Ti8In2N4SeS (Imm2, no. 44) by DFT (r2SCAN) => avg. distance from Se to its 6 NNs 2.557 Å
SrMg5TeSe5 (P1, no. 1) by hybrid DFT (HSE06) => avg. distance from Se to its 6 NNs 2.831 Å
Sn6Ge2Te5Se3 (Immm, no. 71) by DFT (r2SCAN) => avg. distance from Se to its 6 NNs 3.048 Å
Pb2SnSe3 (C2/m, no. 12) by hybrid DFT (HSE06) => avg. distance from Se to its 6 NNs 3.060 Å